DFT results

Formula  Symmetry  Functional  Mean electron effective mass [electron masses]
BiMnLi  P4/nmm  r²SCAN+rVV10  0.70
Ga4GeS4  I-4  r²SCAN  0.21
NbSe₂Cl₂  C2/m  r²SCAN+rVV10  0.64
CdGeP2  Pna21  r²SCAN  0.33
calcium antimonide (Ca₃Sb₂)  P3̄m1  r²SCAN  0.72
2H-cadmium(II) iodide  P3̄m1  r²SCAN  0.53
CsNbB2O6  Pmn21  r²SCAN  1.09
InSeBr  P3m1  r²SCAN+rVV10  0.21
SbI3Cl8  P-1  r²SCAN+rVV10  2.89
MgGeN2  I-42d  r²SCAN  0.26
IrBiTe  Pca2₁  r²SCAN  1.01
CrVO4-type gallium orthophosphate  -  r²SCAN  0.40
hexagonal lithium peroxide  P6₃/mmc  r²SCAN  0.93
BeSr₂Sb₂  Ibam  HSE06 with spin-orbit coupling where it matters  0.69
GaScN₂  P3m1  r²SCAN+rVV10  0.62
FeLu₂N₃  Immm  r²SCAN  0.45